According to collision-limit rate theory on PBE0-D3(BJ)//ωB97X-D3(BJ), the gas-phase ligand exchange ScBr3 + In(CH3)3 → Sc(CH3)Br2 + In(CH3)2Br (remark: not checked against measurements; no saddle was found, and the real rate may be far lower; the pair may be trapped as a complex) has a log10 of an upper bound on the rate constant in cm³ molecule⁻¹ s⁻¹ (100 °C, high-pressure limit) of -14.0, a log10 of an upper bound on the rate constant in cm³ molecule⁻¹ s⁻¹ (200 °C, high-pressure limit) of -12.8, a log10 of an upper bound on the rate constant in cm³ molecule⁻¹ s⁻¹ (300 °C, high-pressure limit) of -12.1 and a log10 of an upper bound on the rate constant in cm³ molecule⁻¹ s⁻¹ (400 °C, high-pressure limit) of -11.5. According to r2SCAN, an O atom (bonded to 4 In at 2.08 to 2.33 Å) in In2O3 with an amorphous structure (defect-free, quenched sample 5) (remark: such values missed their lab check; a learned potential made the glass) has a quadrupole coupling C_Q of ¹⁷O of 2.02 MHz and a field-gradient asymmetry η of 0.50.